DFT results

| Formula | Space group | System | Functional | Remark | Result |
|---|---|---|---|---|---|
| PdGeS3 | - | Au substituting for Pd in a sheet, 1 in 4 | DFT-PBEsol | doubtful | work function 4.9 eV |
| Zr2TiN | P63/mmc | (11-20) surface, 7.9 Å film | DFT-r2SCAN | - | surface energy 2.0 J/m2 |
| tetragonal zirconium monosulfide | P4/nmm | magnesium substituting for zirconium (Mg_Zr), 1 out of 16 | DFT-PBEsol | - | density of states within about 0.4 eV of the Fermi level 0.560 states/eV per atom |
| trigonal titanium tin oxide (Ti₆Sn₂O) | P3̄m1 | neutral native tin interstitial (Snᵢ), 27-atom host supercell | DFT-r2SCAN | - | largest shift of a host atom 2.160 Å |